Q: What does rVV10 give for Si5CGe4 (space group R3m) (+2% uniaxial strain along [0001])?
A: The electronic density of states near the Fermi level (within about 0.2 eV) is 0.068 states/eV per atom.

Q: What does r2SCAN meta-GGA give for InScO3 (indium scandium oxide) (space group Pm-3m) (at the lattice parameters of InAlO3)?
A: The electronic density of states near the Fermi level (within about 0.2 eV) is 0.244 states/eV per atom.

Q: What does DFT (PBEsol) give for VWO5 (vanadium tungsten oxide) (space group I4mm) (under an applied pressure of 1.5 GPa)?
A: The electronic density of states near the Fermi level (within about 0.2 eV) is 0.307 states/eV per atom.

Q: What does r2SCAN meta-GGA give for a 2D sheet of ordered MoS0.25Se0.25Te1.5 (-1.5% in-plane biaxial strain)?
A: The electronic density of states near the Fermi level (within about 0.2 eV) is 0.258 states/eV per atom.

Q: What does DFT (PBEsol) give for Li2VS2 (lithium vanadium sulfide) (space group P-4m2)?
A: The electronic density of states near the Fermi level (within about 0.2 eV) is 0.445 states/eV per atom, the degree of spin polarisation around EF is 86.16 % and the maximum atom-resolved spin moment is 2.193 μB.

Task: estimate the r2SCAN meta-GGA result for nickel sulphide (NiS) (space group R3m) (at the lattice parameters of NiSe).
Answer: electronic density of states near the Fermi level (within about 0.2 eV) 0.607 states/eV per atom

Task: estimate the DFT (PBE) result for SrCePdO4 (strontium cerium palladium oxide) (space group I4mm) (remark: doubtful).
Answer: electronic density of states near the Fermi level (within about 0.2 eV) 0.654 states/eV per atom

Task: estimate the r2SCAN meta-GGA result for AgCu2Al (space group P-6m2) (remark: doubtful).
Answer: electronic density of states near the Fermi level (within about 0.2 eV) 0.195 states/eV per atom

Q: What does DFT-LDA give for NaCuAs (space group P63/mmc)?
A: The electronic density of states near the Fermi level (within about 0.2 eV) is 0.614 states/eV per atom.

Q: What does DFT (PBE) give for C15 V2Zr?
A: The electronic density of states near the Fermi level (within about 0.2 eV) is 1.854 states/eV per atom.

Task: estimate the DFT (PBEsol) result for Co2PtNi2 (space group R-3m) (+1.6% biaxial strain in the (0001) plane, other dimensions held).
Answer: electronic density of states near the Fermi level (within about 0.2 eV) 1.293 states/eV per atom, degree of spin polarisation around EF -74.58 %, maximum atom-resolved spin moment 1.800 μB and ⟨σ∥⟩ (tension positive) 8.733 GPa

Q: What does rev-vdW-DF2 give for MoTaTe4 (molybdenum tantalum telluride) (space group P-6m2)?
A: The electronic density of states near the Fermi level (within about 0.2 eV) is 0.560 states/eV per atom.